Compound & System & Functional & Maximum power factor per unit relaxation time (PF/τ) for Seebeck magnitudes ≥ 100 μV/K at 600 K [×10¹⁰ W/(m K² s)] \\
\hline
R-Nb$_{2}$O$_{5}$ & negative charge carriers (e⁻) & HSE06 + SOC & 13 \\